First-principles data

* ordered ZrSi₀.₅Ge₀.₅ [Fm-3m], under 12 GPa pressure: SCAN theoretical E_gap 0.00 eV
* ordered Cd₀.₆Hg₀.₄S₀.₂Se₀.₈ [R3m], uniaxial [0001] strain of +1%: PBEsol theoretical E_gap 0.00 eV